{"compound": "AbbA BaaB bilayer of GaSe-type In2SeTe with an Te/Te interface, atomic planes Se-In-In-Te-Te-In-In-Se from the bottom", "system": "atomic planes listed from the bottom, A/B/C for anions and a/b/c for cations", "method": "HSE06 on r2SCAN+rVV10 geometries", "remark": "not checked against measurements", "computed band-gap energy [eV]": 1.58}
{"compound": "alpha-quartz SiO2", "system": "defect pair of substitutional B on the Si site and substitutional P on the Si site, μ_tot(q = -1) = 1 μB, μ_tot(q = -2) = 0 μB, q = -2 in a metastable atomic configuration", "method": "HSE", "remark": "one charge is never the lowest (negative U); the pair isn't bound at some charges", "mass-weighted structural difference ΔQ = (Σ m_i ΔR_i²)^½ between charge states -1 and -2 [amu^½ Å]": 4.09, "largest single-atom relaxation between charge states -1 and -2 [Å]": 0.59}
{"compound": "wurtzite AlN with Zr on 6.25% of the cation sites and compensating vacancies on 2.08% of the cation sites", "system": "(0001) film at -2% biaxial strain, one quasi-random Al44Zr3N48 cell, uniform polarization reversal through the layered hexagonal structure", "method": "LDA", "remark": "not checked against measurements", "polarization switching barrier [meV per formula unit]": 444.7, "end-point energy difference of the switching path (final minus initial) at fixed dopant arrangement [meV per formula unit]": 0.2, "P_s = ΔP/2 along the c axis [μC cm⁻²]": 137.4}
{"compound": "bare monoclinic ZrO2(001)", "system": "ordered monolayer of the thiol C4H10S (R-SH → RS* + H*, R = butyl, H* on a surface anion), 2.48 molecules per nm², 2 per cell", "method": "r2SCAN+rVV10 on rev-vdW-DF2 geometries", "remark": "this kind of calculation missed its lab check; such changes were mostly too negative; the surface may rebuild to a lower form", "ΔWF upon coating (vacuum-level offset, band bending not included) [eV]": -0.71}